Computed values

Compound & Symmetry & System & Theory & Remark & Surface energy [J/m²] & expt. \\
\hline
(100)-oriented MoW2 surface & No. 12 & film 14.3 angstroms in thickness & DFT (PBE) & - & 3.64 & - \\
(11-20)-oriented MoHfN2 surface & No. 187 & film 7.4 angstroms in thickness & DFT (PBE) & doubtful: it includes the strain energy of another functional's geometry & 1.48 & - \\
(10-10)-oriented WTa2N3 surface & No. 189 & film 4.5 angstroms in thickness & PET-MAD-S 1.6 (machine-learned potential) & - & 3.07 & - \\
(11-20)-oriented IrRu surface & No. 187 & film 8.1 angstroms in thickness & DFT-LDA & doubtful: it includes the strain energy of another functional's geometry & 4.25 & - \\
Hf4ZrC2N3 & Imm2 & (010) surface, 9.2 Å film & DFT (PBE) & - & 1.51 & - \\
(010)-oriented alpha-HAlO2 surface & - & film 7.1 angstroms in thickness & PET-MAD-S 1.6 (machine-learned potential) & - & 1.89 & HAlO2 (boehmite, Cmcm): mean surface energy = 0.5 J/m² \\
(100)-oriented Co2TaTiSi2 surface & No. 31 & film 5.5 angstroms in thickness & DFT (PBEsol) & - & 3.05 & - \\
theta-Al2O3 & C2/m & (100) surface, 5.8 Å film & revPBE & doubtful: it includes the strain energy of another functional's geometry & 0.41 & Al2O3 (phase not stated): mean surface energy = 0.905 J/m² (face) \\
(110)-oriented Al5Ni2 surface & No. 12 & film 10.6 angstroms in thickness & revPBE & doubtful: it includes the strain energy of another functional's geometry & 1.23 & - \\
TiTa2W3 & P2/m & (100) surface, 5.6 Å film & EAM (force field) & - & 2.79 & - \\
(0001)-oriented C40 NbSi2 surface & - & film 10.9 angstroms in thickness & PET-MAD-S 1.6 (machine-learned potential) & - & 2.25 & - \\
(001)-oriented tetragonal gamma-AlLiO2 surface & - & film 14.1 angstroms in thickness & PBEsol+D3 & doubtful: it includes the strain energy of another functional's geometry & 2.12 & - \\
(110)-oriented B2 PdMg surface & - & film 4.5 angstroms in thickness & DFT (PBE) & - & 1.05 & - \\
(100)-oriented Na3PSe4 surface & No. 114 & film 11.0 angstroms in thickness & DFT (PBE) & - & 0.21 & - \\
CaMg2Bi2 & P-3m1 & (11-20) surface, 9.5 Å film & DFT (PBEsol) & - & 0.60 & - \\
(001)-oriented Al4Li9 surface & No. 12 & film 10.3 angstroms in thickness & r²SCAN+D3(BJ) & doubtful: it includes the strain energy of another functional's geometry & 0.87 & - \\